DFT results

| crystal | space group | system | functional | remark | E_vac − E_F [eV] |
|---|---|---|---|---|---|
| hafnium tantalum selenide Hf2TaSe6 | - | neutral Hf vacancy (V_Hf) in a sheet, 27-atom simulation cell | HSE06 | doubtful | 6.06 |
| PtNiCu2Al6 intermetallic | Cm | (010) surface, 8.3 Å slab | MS0 | - | 4.75 |
| SrPt2ZnGe | - | (100) film, about 9 Å thick (on the ordered crystal's own axes), with Pd for the outermost Pt | HSE06 | - | 3.62 |
| Heusler CeCu2In | - | (110) surface, 4.7 Å slab | r²SCAN | doubtful | 2.94 |
| MgAu2AgAl2 intermetallic | P-3m1 | (10-10) surface, 11.6 Å slab | r²SCAN | - | 4.73 |
| PdNi6 intermetallic | R-3m | (11-20) surface, 5.0 Å slab | r²SCAN | - | 4.45 |
| LaRhGa3 intermetallic | I4mm | (100) surface, 6.4 Å slab | r²SCAN | - | 3.91 |
| tin arsenide SnAs | P6_3/mmc | (10-10) surface, 6.9 Å slab | r²SCAN | - | 4.84 |
| Ag5In2Sn2 intermetallic | P-1 | (010) surface, 5.1 Å slab | HSE06 | - | 4.10 |
| BaZrIr | P4/nmm | (100) surface, 14.0 Å film | r2SCAN+SOC | - | 2.68 |
| PtSe4 | P21/c | sheet, 1 layer | r2SCAN+D3(BJ)+SOC | - | 5.02 |
| Hf3PtCu2Zn3 | P-62m | (10-10) surface, 11.8 Å film | HSE06 | - | 3.85 |
| Ta4Ru | I4/m | (100) surface, 7.2 Å film | mBEEF | - | 3.87 |
| scandium arsenide Sc2As | P-62m | (10-10) surface, 6.3 Å slab | r2SCAN+rVV10 | - | 3.59 |
| Sc2PdAg intermetallic | P4/mmm | (110) surface, 11.7 Å slab | PBEsol | - | 3.57 |
| Ca5Ag4Zn intermetallic | - | (101) thin film, around 7 Å thick, {510} surface in the parent cubic setting, substitutional Au on the outermost Ag sites | HSE06 | - | 3.23 |
| CrPt5 intermetallic | Cmmm | (010) surface, 17.5 Å slab | PBEsol | - | 5.46 |
| ErMn2Si2 | I4/mmm | (100) surface, 3.8 Å film | r²SCAN | - | 4.07 |
| tungsten silicide WSi | P4/nmm | (110) surface, 11.2 Å slab | PBEsol | - | 4.59 |
| Ta2Co3Sn | P63/mmc | (10-10) surface, 12.9 Å film | HSE06 | - | 4.55 |
| NbPt3 intermetallic | Pmmn | (100) surface, 6.8 Å slab | r2SCAN+SOC | - | 5.11 |
| TaPd2Cu | I4/mmm | (100) surface, 3.8 Å film | rev-vdW-DF2 | - | 5.12 |
| ScPd2Cu intermetallic | I4/mmm | (100) surface, 6.0 Å slab | r2SCAN+SOC | - | 4.03 |
| TiPt2Al intermetallic | - | (110) thin film, roughly 8 Å in thickness, outermost Al sites occupied by Sn | PBEsol | - | 4.42 |